{"compound": "VNbCdO6", "space_group": "Amm2, no. 38", "method": "GGA-PBEsol", "ΔHf [eV atom⁻¹]": -2.15}
{"compound": "GaAgMg2Se4", "space_group": "I-42m, no. 121", "method": "HSE", "ΔHf [eV atom⁻¹]": -1.00}
{"compound": "SnPd2Ti", "space_group": "I4/mmm, no. 139", "method": "PET-OMat-S (machine-learned potential)", "ΔHf [eV atom⁻¹]": -0.61}
{"compound": "DyCu2Si2", "space_group": "I4/mmm", "method": "MS-PBEl", "remark": "doubtful: it includes the strain energy of another functional's geometry", "ΔHf [eV atom⁻¹]": -0.55}
{"compound": "Rh6Mg2C", "space_group": "Fm-3m, no. 225", "method": "r²SCAN", "ΔHf [eV atom⁻¹]": -0.30}
{"compound": "Ir6Hf2B", "space_group": "Fm-3m, no. 225", "method": "LAK", "remark": "doubtful: it includes the strain energy of another functional's geometry", "ΔHf [eV atom⁻¹]": -0.95}
{"compound": "HfTiFeIr", "space_group": "F-43m", "method": "MS-PBEl", "remark": "doubtful: it includes the strain energy of another functional's geometry", "ΔHf [eV atom⁻¹]": -0.68}
{"compound": "V2Hf3S10", "space_group": "C2/m, no. 12", "system": "two-dimensional (2D) nanosheet, 1 layer", "method": "LDA", "remark": "doubtful: it includes the strain energy of another functional's geometry", "ΔHf [eV atom⁻¹]": -1.39}
{"compound": "SnZrS3Se", "space_group": "Cm, no. 8", "method": "HSE06+D3(BJ)", "ΔHf [eV atom⁻¹]": -1.11}
{"compound": "Sr2RuGa3", "space_group": "P63/mmc", "method": "PET-OMAD-S (machine-learned potential)", "ΔHf [eV atom⁻¹]": -0.37}
{"compound": "Cu4PdAg3Hf4", "space_group": "I4mm, no. 107", "method": "HSE", "ΔHf [eV atom⁻¹]": -0.16}
{"compound": "BiY2Te", "space_group": "R-3m, no. 166", "method": "MACE-MPA-0 (machine-learned potential)", "ΔHf [eV atom⁻¹]": -1.15}
{"compound": "InAl5Sb6", "space_group": "Pm", "method": "r²SCAN", "ΔHf [eV atom⁻¹]": -0.25}
{"compound": "W4Ti", "space_group": "I4/m, no. 87", "method": "PET-MAD-S 1.6 (machine-learned potential)", "ΔHf [eV atom⁻¹]": -0.11}
{"compound": "ordered SbSe1.5S0.5", "space_group": "Cm, no. 8", "method": "rVV10", "ΔHf [eV atom⁻¹]": -0.24}
{"compound": "NbTa3TiC4", "space_group": "Cm, no. 8", "method": "HSE", "remark": "doubtful: it includes the strain energy of another functional's geometry", "ΔHf [eV atom⁻¹]": -0.82}